Calculated properties

At the HSE06 + one-dimensional multiphonon theory level, Si at the N position in wurtzite AlN (net magnetization 3 μB (q = +2), 2 μB (q = +1)) (remark: the spin is unsure; such values missed their lab check badly, and real capture can be far faster) shows a σ$_{p}$(T = 300 K) for direct multiphonon capture of a hole at a defect of charge +1 of 2.4e-22 cm², a σ$_{p}$(T = 150 K) for direct multiphonon capture of a hole at a defect of charge +1 of 1.6e-23 cm², a σ$_{p}$(T = 450 K) for direct multiphonon capture of a hole at a defect of charge +1 of 1.3e-21 cm², a nonradiative hole capture coefficient at 300 K, direct multiphonon emission, for a centre initially in charge state +1 of 2.2e-15 cm³/s and an activation energy of the hole capture cross section near 300 K for charge state +1 of 0.10 eV.